Calculated properties

With r2SCAN, we obtain for tetragonal Ti₃Ru₂Ga in P4/mmm a formation energy of -0.7 eV per atom.
Calculations on AlBN2 in Pm (-1.5% biaxial strain in the (100) plane) with r2SCAN+rVV10 yield an energy relative to the unstrained cell of 4.789 meV/atom and a mean in-plane stress, positive in tension of -5.219 GPa.
Calculations on Sc2SbS in P-6m2 with r2SCAN yield a volume of 22 Å³ per atom.
With HSE06+D3(BJ), we obtain for monoclinic ordered AlI₀.₅Br₀.₅ in C2/m a mean electron effective mass of 0.54 electron masses.
With optB86b-vdW, we obtain for trigonal RuCo₂Ag in P3m1 (under 9 GPa pressure) a volume of 13 Å³ per atom.
With HSE06, we obtain for chalcopyrite AgInSe₂ ((110) biaxial strain, ε = +1%) a computed smallest direct gap of 0.950 eV, an energy relative to the unstrained cell of 1.312 meV/atom and a mean in-plane stress, positive in tension of 0.741 GPa. Experiment gives unstrained AgInSe2 (I-42d) a band gap of 1.18 eV.
With LDA, we obtain for tetragonal ordered Hf₀.₅Ti₀.₅O₂ in I4₁/amd a volume of 12 Å³ per atom.
With HSE06+D3(BJ), we obtain for BiSeCl in P21/m a volume of 29 Å³ per atom.
Calculations on tetragonal IrCu₈ in I4/mmm (-1.5% [110] uniaxial strain) with r2SCAN yield a mean transverse strain of 0.671 %.
With PBEsol, we obtain for hexagonal YPtAs in P6̄m2 a resistivity times mean free path, ρλ (mean over directions) of 17.59 10⁻¹⁶ Ω m², a resistivity times mean free path, ρλ (in the basal plane) of 22.62 10⁻¹⁶ Ω m², a resistivity times mean free path, ρλ (along c) of 12.17 10⁻¹⁶ Ω m², a Poisson's ratio (Hill average) of 0.328, a longitudinal speed of sound in a polycrystal of 4.283 km/s and a transverse speed of sound in a polycrystal of 2.166 km/s.
Calculations on C54 TiGe₂ with PET-OMat-S (machine-learned potential) yield a lowest optical phonon at the zone centre (negative if imaginary) of 94.14 cm⁻¹.
Calculations on tetragonal HfAg₂ in P4/nmm (under 7.5 GPa pressure) with PET-OMat-S (machine-learned potential) yield a volume of 18 Å³ per atom.